Formula; Space group; Method; Result
orthorhombic scandium monosilicide; Pnma, orthorhombic; r2SCAN; "bare intraband plasma frequency ħω_p 3.71 eV; lowest bare plasma energy over all polarisations 2.31 eV; first (lowest) plasmon energy 16.20 eV; solar absorptance at zero transmittance 50 %; visible light transmittance of a 10 nm film 29 %; spectral extent of optical hyperbolicity 0.18 eV"
cubic Co₄HfY; F4̄3m, cubic; r2SCAN; "magnitude of the Y spin magnetic moment with spin-orbit coupling 0.25 Bohr magnetons; magnitude of the Hf spin magnetic moment with spin-orbit coupling 0.42 Bohr magnetons; magnitude of the Co spin magnetic moment with spin-orbit coupling 1.36 Bohr magnetons; net spin magnetisation including spin-orbit coupling 3.76 μB per formula unit"
Mg14InGa; P4/mmm; r2SCAN; "electric field gradient (EFG) Vzz at indium nuclei 3.40 ×10²¹ V/m²; EFG asymmetry parameter η at the In site 0.00; magnitude of the In quadrupole coupling constant 63.5 MHz; position of the highest-frequency peak in the indium NQR spectrum 10.6 MHz; electric field gradient (EFG) Vzz at gallium nuclei 1.32 ×10²¹ V/m²; EFG asymmetry parameter η at the Ga site 0.00"
monoclinic Np₂LaLi₃S₆; C2/m, monoclinic; r2SCAN; average volume per atom 22 Å³ per atom
triclinic Cr₂MnCuO₆; P1, triclinic; r2SCAN+U; "electric field gradient (EFG) Vzz at copper nuclei 24.2 ×10²¹ V/m²; EFG asymmetry parameter η at the Cu site 0.18; magnitude of the Cu quadrupole coupling constant 129 MHz; position of the highest-frequency peak in the copper NQR spectrum 64.8 MHz; electric field gradient (EFG) Vzz at manganese nuclei 2.46 ×10²¹ V/m²; EFG asymmetry parameter η at the Mn site 0.37"
Cs5S2F; C2/c; r2SCAN+rVV10; "me* (9° from [001]) 0.31 mₑ; electron effective mass along b 0.40 mₑ; conduction-band effective mass 9° off the bc-plane normal 0.42 mₑ"
Tl4PbTe3; I4/mcm; r2SCAN+rVV10 shifted to the HSE06 gap; "calculated absorption threshold measured from the band-gap energy 0.76 eV; direct absorption onset at α = 10 μm⁻¹ 1.41 eV; α_dir(589 nm) 59 per μm; ideal solar cell efficiency η (thickness L = 0.5 μm, direct absorption) 4.9 %"
tetragonal Au₃SrSi; I4mm, tetragonal; r2SCAN; density of states at the Fermi level 0.36 per eV per atom
C7H11NO4S; P-1; r2SCAN+rVV10 shifted to the HSE06 gap; "direct absorption onset at α = 1 μm⁻¹ 5.23 eV; calculated absorption threshold measured from the band-gap energy 0.02 eV; direct absorption onset at α = 10 μm⁻¹ 5.28 eV; α_dir(589 nm) 0.00 per μm; ideal solar cell efficiency η (thickness L = 0.5 μm, direct absorption) 0.0 %"
triclinic As₂OS₂; P1̄, triclinic; r2SCAN+rVV10; "shortest As–O bond length 1.82 Å; shortest As–S bond length 2.26 Å"
monoclinic KMo₃O₁₄P₂; P2₁/m, monoclinic; r2SCAN+U; magnetization 0.042 T
NiCd; Fd-3m; r2SCAN; bulk modulus K 106 GPa
rhombohedral GaZn₂Au₄Ca; R3̄m, rhombohedral; r2SCAN; "elastic constant C11 144 GPa; elastic constant C12 92.0 GPa; elastic constant C13 62.2 GPa; elastic constant C33 73.0 GPa; elastic constant C44 6.9 GPa; elastic constant C14 -6.7 GPa"
trigonal CoLaTeO₆; P312, trigonal; r2SCAN+U; "shear modulus 63.0 GPa; Young modulus 166 GPa; Poisson's ratio σ 0.32; theoretical density 6.01 g/cc; bulk modulus (K) 153 GPa; universal anisotropy factor AU 0.82"
PdZnInGa; I4mm; r2SCAN; "reflectivity for light of wavelength 450 nm 65 %; reflectivity for light of wavelength 550 nm 68 %; reflectivity for light of wavelength 633 nm 68 %; reflectivity for light of wavelength 650 nm 68 %"
orthorhombic LiCs₂AsS₄; Fddd, orthorhombic; r2SCAN+rVV10; "electric field gradient (EFG) Vzz at cesium nuclei 10.4 ×10²¹ V/m²; EFG asymmetry parameter η at the Cs site 0.64; magnitude of the Cs quadrupole coupling constant 0.865 MHz; position of the highest-frequency peak in the cesium NQR spectrum 0.178 MHz; electric field gradient (EFG) Vzz at lithium nuclei 0.014 ×10²¹ V/m²; EFG asymmetry parameter η at the Li site 0.82"
orthorhombic ZnZrSb₂; Amm2, orthorhombic; r2SCAN; "magnitude of the Zn quadrupole coupling constant 10.1 MHz; position of the highest-frequency peak in the zinc NQR spectrum 2.98 MHz"
monoclinic ReMgSr₂O₆; C2/m, monoclinic; r2SCAN; "spectral extent of optical hyperbolicity 0.01 eV; interband ε2 averaged over 800–2500 nm 0.44"
hexagonal V₃ScB₈; P6/mmm, hexagonal; r2SCAN; "shear modulus 253 GPa; Young modulus 576 GPa; Poisson's ratio σ 0.14; theoretical density 4.77 g/cc; bulk modulus (K) 263 GPa; universal anisotropy factor AU 0.11"
orthorhombic AlZn₂Sc; Ama2, orthorhombic; r2SCAN; "orbital-resolved DOS at EF for Sc 3d (eV⁻¹ per Sc atom) 0.84; orbital-resolved DOS at EF for Zn 3d (eV⁻¹ per Zn atom) 0.013; orbital-resolved DOS at EF for Al 3p (eV⁻¹ per Al atom) 0.29"
orthorhombic PtMo₁₂Si₃; Pmmm, orthorhombic; r2SCAN; ρλ along the worst axis 25.2 ×10⁻¹⁶ Ω m²
tetragonal MoW₅Nb₄; P4/mmm, tetragonal; r2SCAN; "Drude plasma frequency 7.25 eV; square root of the mean-square Fermi velocity 8.71 ×10⁵ m/s; bulk resistivity × electron mean free path 8.66 ×10⁻¹⁶ Ω m²; min. plasma freq. 6.69 eV; maximum plasma energy ħω_p 7.52 eV; ρ0λ along the best axis 8.01 ×10⁻¹⁶ Ω m²"
orthorhombic NiSrN; Pnma, orthorhombic; r2SCAN; density of states at the Fermi level 0.066 per eV per atom
hexagonal ZnCu₂Sc; P6₃/mmc, hexagonal; r2SCAN; density of states at the Fermi level 0.61 per eV per atom
YSc2PdO; P4/mmm; r2SCAN; "on-site magnetic moment m_Y 0.05 Bohr magnetons; on-site magnetic moment m_Sc 0.10 Bohr magnetons"
Sr2Ag3GaGe4; P-4m2; r2SCAN; "electron occupation of the 4d subshell per silver atom 9.8; centroid of the occupied Ag 4d PDOS (EF = 0) -5.32 eV; electron occupation of the 4s subshell per gallium atom 1.2; centroid of the occupied Ga 4s PDOS (EF = 0) -6.79 eV; electron occupation of the 4p subshell per gallium atom 2.2; centroid of the occupied Ga 4p PDOS (EF = 0) -4.10 eV"
rhombohedral Ti₂AsN; R3m, rhombohedral; r2SCAN; "ε′(633 nm) 2.8; ε″(633 nm) 21"
Ni8Al2As; Immm; r2SCAN; "electric field gradient (EFG) Vzz at aluminum nuclei -0.68 ×10²¹ V/m²; EFG asymmetry parameter η at the Al site 0.03; magnitude of the Al quadrupole coupling constant 2.40 MHz; position of the highest-frequency peak in the aluminum NQR spectrum 0.719 MHz; electric field gradient (EFG) Vzz at arsenic nuclei 10.2 ×10²¹ V/m²; EFG asymmetry parameter η at the As site 0.04"
rhombohedral PdY₃O₆; R3̄, rhombohedral; r2SCAN; magnetic moment per atom 0.0 μ_B/atom
CsRb2TeF; P4/mmm; r2SCAN+rVV10; "hole effective mass mh* in the (001) plane 0.81 mₑ; effective hole mass along the crystallographic c axis 3.6 mₑ"
monoclinic InSr₃O; C2/c, monoclinic; r2SCAN+rVV10; "spectral extent of optical hyperbolicity 0.14 eV; interband ε2 averaged over 800–2500 nm 20"
tetragonal FeCa₂O₄; I4/mmm, tetragonal; r2SCAN+U; "lightness in the CIE L*a*b* color space 47; a* coordinate in CIELAB color space 1; b* -19; C* (CIELAB color) 19"